Crystal	Case	Theory	Remark	Partial atomic charge (Hirshfeld) on Co in product 1 [e]
reaction of Co(tmeda)Cl₂ with NH₂ in the gas phase to form Co(CH₃N(CH₂)CH₂CH₂N(CH₃)CH₃)Cl₂ + NH₃	tmeda: tetramethylethylenediamine	ωB97X-D3(BJ)	spin-contaminated	0.19